Ti₁₃Nb₃ (Amm2), point defect Hf_Ti (site 1 of 7), site fraction 1/26 / DFT-r2SCAN / substitutional energy 0.18 eV